DFT results

Formula & Symmetry & Case & Functional & Remark & Result \\
\hline
CaHg2 & Imma & - & r2SCAN & doubtful & density of states N(E) averaged over approximately E_F ± 0.2 eV 0.443 states/eV per atom \\
Pd3Cu5 & Cmmm & +0.8% uniaxial strain along [001] & HSE06 & doubtful & density of states N(E) averaged over approximately E_F ± 0.2 eV 0.238 states/eV per atom \\
Ge3C & P3m1 & -0.8% biaxial strain parallel to (10-10) & HSE06 & - & density of states N(E) averaged over approximately E_F ± 0.2 eV 0.104 states/eV per atom \\
Ti2Al & P-62m & - & r2SCAN+rVV10 & - & density of states N(E) averaged over approximately E_F ± 0.2 eV 0.581 states/eV per atom \\
La2Sb & P4/nmm & - & optB88-vdW & - & density of states N(E) averaged over approximately E_F ± 0.2 eV 1.174 states/eV per atom \\
Ti3Os & Immm & - & AM05 & - & density of states N(E) averaged over approximately E_F ± 0.2 eV 1.119 states/eV per atom; Fermi velocity averaged over the Fermi surface 2.625 10⁵ m/s \\
NiGaSb & R-3m & - & LDA & - & density of states N(E) averaged over approximately E_F ± 0.2 eV 0.427 states/eV per atom \\
Sc3Zn & I4/mmm & - & r2SCAN & - & density of states N(E) averaged over approximately E_F ± 0.2 eV 1.535 states/eV per atom; Fermi velocity averaged over the Fermi surface 1.724 10⁵ m/s; direction-averaged Drude plasma frequency 2.686 eV; intraband plasma frequency ω_p (E ∥ ab) 2.416 eV; ħω_p,c 3.158 eV; direction-averaged ρλ 13.93 10⁻¹⁶ Ω m² \\
YNi4Ge & Cmmm & - & rSCAN & - & density of states N(E) averaged over approximately E_F ± 0.2 eV 0.625 states/eV per atom \\
niobium gallium carbide MAX phase & - & +0.75% biaxial strain parallel to (0001) & HSE06 & - & density of states N(E) averaged over approximately E_F ± 0.2 eV 0.351 states/eV per atom; energy relative to the unstrained structure 1.608 meV/atom; average of the two in-plane principal stresses (tension taken as positive) 1.838 GPa \\
AuSnSb & Pmn21 & - & HSE12s & - & density of states N(E) averaged over approximately E_F ± 0.2 eV 0.348 states/eV per atom \\
Nb & Im-3m & +2% biaxial strain in the (001) plane & MS2 & - & density of states N(E) averaged over approximately E_F ± 0.2 eV 1.585 states/eV per atom; Fermi velocity averaged over the Fermi surface 5.257 10⁵ m/s \\
Ba2AuIn3 & Cm & +1.5% biaxial strain parallel to (001) & optB86b-vdW & - & density of states N(E) averaged over approximately E_F ± 0.2 eV 0.690 states/eV per atom \\
BaTiP2 & R-3m & on the lattice of BaZrP2 & LDA & - & density of states N(E) averaged over approximately E_F ± 0.2 eV 0.303 states/eV per atom; Fermi velocity averaged over the Fermi surface 4.651 10⁵ m/s \\
Ru2CuAl & P4/mmm & - & LDA & - & density of states N(E) averaged over approximately E_F ± 0.2 eV 0.796 states/eV per atom; Fermi velocity averaged over the Fermi surface 3.961 10⁵ m/s; polycrystalline shear modulus in the Voigt-Reuss-Hill approximation 111.6 GPa; VRH Young's modulus 291.0 GPa; C11 448.4 GPa; C12 83.20 GPa \\
ScHfIrCu & F-43m & - & HSE06 & - & density of states N(E) averaged over approximately E_F ± 0.2 eV 0.548 states/eV per atom; Fermi velocity averaged over the Fermi surface 4.629 10⁵ m/s; polycrystalline shear modulus in the Voigt-Reuss-Hill approximation 57.10 GPa; VRH Young's modulus 152.8 GPa; C11 212.5 GPa; C12 129.2 GPa \\